First-principles data

Task: estimate the rev-vdW-DF2 result for triclinic Re$_2$SeTe$_3$ in P-1, #2.
Answer: computed E$_g$^dir 0.858 eV

Q: What does HSE12s give for the (11-20) surface plane of trigonal Hf$_2$ZrSiC$_4$ in P3m1, #156 (slab thickness = 3.5 Å)?
A: The computed E$_g$^dir is 1.528 eV.

Q: What does r2SCAN+rVV10 give for a two-dimensional crystal of orthorhombic WMoTe$_4$ in Cmm2, #35 (3 monolayers)?
A: The computed E$_g$^dir is 1.146 eV.

Q: What does hybrid DFT (HSE06) give for Li2PtH6 in Fm-3m?
A: The computed E$_g$^dir is 5.643 eV.